Calculated properties

Calculations on the (1 0 0) ordered In0.2Ga0.8As surface in I-4m2 (8.1 Å film) with vdW-DF3-opt1 (remark: doubtful: it includes the strain energy of another functional's geometry) yield a γ_surf of 0.73 J/m2.
With LDA, we obtain for H2MnOCl2 in Pnma a maximum spin magnetic moment on a single atom of 4.798 μ_B.
Calculations on the (1 1 0) Ba2LaAu surface in P4mm (8.3 Å film) with HSEsol+SOC yield a calculated electronic band gap of 0.00 eV.
Calculations on LiNbSO in C2/m with r2SCAN (remark: doubtful: the cells may differ in a second way, such as a distortion that only some of them made, so their differences needn't come from the stated change) yield a directional harmonic mean hole mass ⟨1/m_h*⟩⁻¹ of 0.640 m_e.
Calculations on the (110) surface of B4CO4 in I-4 (12.1 Å film) with r2SCAN yield a γ_surf of 1.22 J/m2.
With HSE06, we obtain for the (11-20) surface of Ba3Ca in P-6m2 (4.2 Å film) (remark: doubtful: a label or description may not fit the structure that was computed) an electronic DOS in a window of about ±0.2 eV centered on the Fermi energy of 1.281 states/eV per atom.
Calculations on a neutral Hf antisite on the Au site in Hf2ZrRhAu2Al3 in Amm2 (36-atom cell) with r2SCAN yield an average outward displacement of the defect's nearest neighbors of 0.052 angstrom and a maximum atomic displacement in the host lattice of 0.203 angstrom.
With r2SCAN, we obtain for Zr3Pd3NiAs4 in Pm an electronic DOS in a window of about ±0.4 eV centered on the Fermi energy of 0.277 states/eV per atom.
Calculations on BeZnCuGaSe4 in I-4 with PBE0 yield a cell volume per atom of 20.9 Å³ per atom.
With PET-MAD-S 1.6+D3(BJ) (machine-learned potential), we obtain for a sheet of CuAlTe2 in Pm (1 layer) a ΔE_f of -0.27 eV per atom.
With BEEF-vdW, we obtain for a substitutional Al impurity at the Zn site (7-fold site) in La2Zn6Ge3 in P-62m (1 in 18) (remark: doubtful: it includes the strain energy of another functional's geometry) an energy of substitution of 0.25 eV.
With EAM (force field), we obtain for TiCu2Al4 in R3m a K_0 of 80 GPa.
Calculations on CdZn4S4Se in I-4m2 with Stillinger-Weber (force field) yield a Hill shear modulus of 31.47 GPa, a Hill Young's modulus E_H of 83.22 GPa, an elastic stiffness c11 of 126.6 GPa, an elastic stiffness c12 of 47.96 GPa, an elastic stiffness c13 of 60.00 GPa and an elastic stiffness c33 of 113.1 GPa.
With r2SCAN, we obtain for the (010) surface of Bi3SeS3 in P21/m (3.8 Å film) (remark: doubtful) an electronic DOS in a window of about ±0.2 eV centered on the Fermi energy of 0.308 states/eV per atom.
With PBEsol, we obtain for CaTiIr2Ge in I-4m2 a lowest zone-centre optic mode frequency (negative when imaginary) of 114.7 cm^-1.
Calculations on the (0 1 0) Ga3Al2N2P3 surface in Cm (5.3 Å film) with PBEsol yield a valence band maximum below the vacuum level of 5.40 eV.
With MACE-MPA-0 (machine-learned potential), we obtain for the (0 0 1) CaAgGe2 surface in Pnma (11.1 Å film) a γ_surf of 0.45 J/m2.
Calculations on a substitutional C impurity at the N site (7-fold site) in Li4Sr3Si2N6 in C2/m (1 in 18) with PBEsol yield a total magnetic moment per cell of 1 μ_B and a maximum spin magnetic moment on a single atom of 0.368 μ_B.
Calculations on ordered Ta0.5Nb0.5Sn2 in I422 with PET-OMat-S (machine-learned potential) yield a cell volume per atom of 22.9 Å³ per atom.
With BEEF-vdW, we obtain for Sc4PtIn3 in P4/mmm (remark: doubtful: it includes the strain energy of another functional's geometry) a ΔE_f of -0.59 eV per atom.
Calculations on a substitutional Zr impurity at the Nb site in NbSi2 in P3_112 (1 in 9) with r2SCAN yield an electronic DOS in a window of about ±0.4 eV centered on the Fermi energy of 0.286 states/eV per atom.
With r²SCAN+SOC, we obtain for In4Ga2As3Sb3 in Pm an electronic DOS in a window of about ±0.4 eV centered on the Fermi energy of 0.046 states/eV per atom.
With PET-OMAD-S (machine-learned potential), we obtain for Zr2IrP in P2_1/m a Hill shear modulus of 66.38 GPa, a Hill Young's modulus E_H of 175.3 GPa, a Hill-averaged Poisson ratio of 0.321, a polycrystalline longitudinal sound velocity of 5.132 km/s, a transverse wave speed c_T in a polycrystalline solid of 2.636 km/s and a θ_D^el of 337.8 K.
With r2SCAN, we obtain for Ba2RuAlO6 in R-3m (remark: not the ground state) a unit-cell parameter a of 5.690 angstrom and a c lattice constant of 27.96 angstrom.
With HSE06, we obtain for a substitutional Rh impurity at the Fe site in CuAl2-type FeGe2 (1 in 8) an electronic DOS in a window of about ±0.4 eV centered on the Fermi energy of 0.259 states/eV per atom, a spin polarization around the Fermi energy of 3.95 %, a total magnetic moment per cell of 14.74 μ_B and a maximum spin magnetic moment on a single atom of 2.602 μ_B.
With r2SCAN, we obtain for the (10-11) surface of Ag7In6 in R-3m (14.4 Å film) a vacuum work function of 4.21 eV.
With PBEsol, we obtain for RuCo4Al2Si3 in Amm2 a cell volume per atom of 11.1 Å³ per atom.
Calculations on the (0001) surface of V3Zn3Al in P63/m (8.7 Å film) with PET-OMAD-S (machine-learned potential) yield a γ_surf of 1.70 J/m2.
With LDA, we obtain for the (1 1 0) Nb4W3Mo4 surface in C2/m (13.3 Å film) a vacuum work function of 4.17 eV.
With HSEsol, we obtain for the (100) surface of MgMnP in P4/nmm (5.6 Å film) a vacuum work function of 4.20 eV.
With r2SCAN, we obtain for a substitutional Pb impurity at the Ag site in AgTl2AsSe4 in P1 (1 in 4) a unit-cell parameter a of 6.509 angstrom, a unit cell dimension b of 6.714 angstrom, a c lattice constant of 6.850 angstrom, a mean dopant-site bond length (CN = 3) of 2.960 angstrom and a relative change in mean atomic volume of 2.499 %.
Calculations on Ag2CuSbTe4 in I-42m with r2SCAN yield a cell volume per atom of 31.3 Å³ per atom.